Calculated properties

When migration of the Ge vacancy in GeO2 (rutile, q=-4) is calculated with r2SCAN meta-GGA (remark: not checked against measurements), the migration barrier (one hop, over the second shortest distance, 3.43 Å) is 3.07 eV.
We ran r2SCAN+rVV10 on a learned potential's paths on migration of the Se vacancy in rhombohedral Bi2Se3 (ion charge: -2, path: the easiest) and found that its migration barrier is 1.12 eV.
When Mn_i diffusion in BN (zinc-blende, q=+2, unpaired electrons: 1) is calculated with r2SCAN meta-GGA (remark: If the spin changes on the way, to 3 unpaired electrons, the barrier in r2SCAN could be as low as 2.72 eV; If the spin changes on the way, to 3 unpaired electrons, the barrier in HSE06 could be as low as 2.59 eV; this method missed its lab check), the migration barrier (in all three dimensions) is 2.83 eV.
When Ca migration by the vacancy mechanism in Ca6CuSb2 (P-62m) (path: the easiest) is calculated with r2SCAN+rVV10 on a learned potential's paths, the migration barrier is 0.34 eV.
When Au_i diffusion in LiO3Ta (R3c, no. 161) (rhombohedral, q=+3) is calculated with r2SCAN meta-GGA, the migration barrier (in all three dimensions) is 1.84 eV.
We ran RPA+ on r2SCAN's orbitals on Cl_i diffusion in CSi (4H, q=-1) (remark: this method missed its lab check) and found that its migration barrier (within the (0 0 1) plane) is 1.21 eV.
When Ca_i diffusion in B10CaLa2O19 (C2, no. 5) (ion charge: 2, path: the easiest) is calculated with HSE06 on a learned potential's paths, the migration barrier is 1.88 eV.
When C_i diffusion in HfO2 (P2_1/c, no. 14) (monoclinic, q=+4) is calculated with r2SCAN meta-GGA, the migration barrier (along [0 0 1]) is 0.69 eV, the upper bound on the migration barrier (within the (1 0 0) plane) is 1.38 eV and the upper bound on the migration barrier (in all three dimensions) is 3.23 eV.
When Cu_i diffusion in La2O3 (P-3m1, no. 164) (hexagonal, q=+2, unpaired electrons: 1) is calculated with r2SCAN meta-GGA (remark: The lowest form's or the saddle's largest moves, in the smaller cell and then in HSE06, add up to over 0.8 Å, so HSE06's value is less sure), the migration barrier (within the (0 0 1) plane) is 0.60 eV and the upper bound on the migration barrier (in all three dimensions) is 1.51 eV.
We ran r2SCAN meta-GGA on Ge migration by the interstitial mechanism in BeO (P63mc) (wurtzite, charge +4) (remark: In r2SCAN another form that isn't compact lies up to 0.2 eV below the one that the barrier counts from) and found that its migration barrier (in all three dimensions) is 2.89 eV.
We ran r2SCAN on a learned potential's paths on Zn migration by the vacancy mechanism in Ba2ZnO3 (C2/c) (charge: 2, path: the easiest) and found that its migration barrier is 3.38 eV.
We ran RPA+ on HSE06's orbitals on Na_i diffusion in O2Zr (monoclinic, q=+1) (remark: this method missed its lab check) and found that its migration barrier (within the (-1 0 2) plane) is 2.58 eV.
When Ni_i diffusion in GaN (wurtzite, q=0) is calculated with RPA+ on HSE06's orbitals (remark: this method missed its lab check), the migration barrier (within the (0 0 1) plane) is 0.89 eV.
When Al_i diffusion in Al6MoTi (P4/mmm, no. 123) (path: the easiest) is calculated with r2SCAN on a learned potential's paths, the migration barrier is 0.92 eV.
We ran r2SCAN on a learned potential's paths on migration of the O vacancy in ordered inverse spinel O4TiZn2 (ion charge: -2, path: the easiest) and found that its migration barrier is 0.95 eV.
When Na_i diffusion in CdTe (zinc-blende, q=+1) is calculated with RPA+ on r2SCAN's orbitals (remark: this method missed its lab check), the migration barrier (in all three dimensions) is 0.58 eV.
We ran RPA+ on r2SCAN's orbitals on Ag migration by the interstitial mechanism in Y2O3 (bixbyite, charge +1) (remark: this method missed its lab check) and found that its migration barrier (in all three dimensions) is 0.53 eV.
We ran HSE06 hybrid DFT on Br_i diffusion in AlAs (F-43m, no. 216) (zinc-blende, q=+1) and found that its migration barrier (in all three dimensions) is 1.28 eV.
When migration of the Se vacancy in α-GeSe (Pnma, no. 62) (ion charge: -2, path: the easiest) is calculated with r2SCAN+rVV10 on a learned potential's paths, the migration barrier is 0.70 eV.
We ran HSE06 hybrid DFT on Ar_i diffusion in O2Sn (P4_2/mnm, no. 136) (rutile, q=0) and found that its migration barrier (along [0 0 1]) is 0.21 eV.
When migration of the Y vacancy in γ-O7Si2Y2 (P2_1/c, no. 14) (ion charge: 3, path: the easiest) is calculated with r2SCAN on a learned potential's paths, the migration barrier is 1.64 eV.
When B_i diffusion in O4SiZr (I4_1/amd, no. 141) (zircon-type, q=+3) is calculated with r2SCAN meta-GGA, the migration barrier (along [0 0 1]) is 0.53 eV and the upper bound on the migration barrier (in all three dimensions) is 2.54 eV.
We ran r2SCAN meta-GGA on In migration by the vacancy mechanism in BAs (F-43m) (zinc-blende, on B's site, paired with a vacancy of B, charge -3) (remark: The r2SCAN search in 216 sites also met a path whose top is at only about 3.4 eV) and found that its migration barrier (in all three dimensions) is 3.92 eV and its top of the highest hop in which the guest moves is 1.38 eV.
We ran HSE06 hybrid DFT on Ga_i diffusion in N2OSi2 (Cmc2_1, no. 36) (orthorhombic, q=+1) and found that its migration barrier (along [0 0 1]) is 0.60 eV.